Calculated properties

At the HSE06@PBE level, the (010) surface of CdZnO2 in Pmc21 (18.2 Å film) shows an E_vac − E_CBM of 5.4 eV.
According to DFT-PBE, the (11-20) surface of YScInN3 in P3m1 (6.7 Å film) has an E_vac − E_CBM of 2.9 eV.
According to DFT-PBEsol, a (110)-oriented slab of strontium difluoride (~8 Å thick) has an E_vac − E_CBM of 0.9 eV.
At the DFT-PBE level, a (111) slab of β-plumbous fluoride (film thickness 10.4 Å) shows an E_vac − E_CBM of 2.5 eV.